First-principles data

Within RPBE ΔSCF on r²SCAN+rVV10 geometries, a surface Ir atom (bonded to 9 Ir, and to C of the adsorbate; 1.1 Å below the adsorbate-free surface's top heavy atom; one of 2 alike) beside reacted W(CO)6 (split into C4O4W (on Ir and O) and 2 × CO (on Ir)) on (111) surface of iridium with 25% of its fcc hollows occupied by oxygen in a 2×2 superstructure (adsorption density 0.98 nm⁻²) (remark: its lab check passed, but had no case like this; other products may be lower) is found to have a core-level Ir 4f7/2 binding energy (from the Fermi level, calibrated to one measured line) of 60.98 eV and a core-level Ir 4f7/2 binding-energy shift (relative to the substrate's own line) of 0.17 eV.